First-principles data

1. AlSiO3 (P-31m): DFT-PBEsol heat of formation -2.68 eV/atom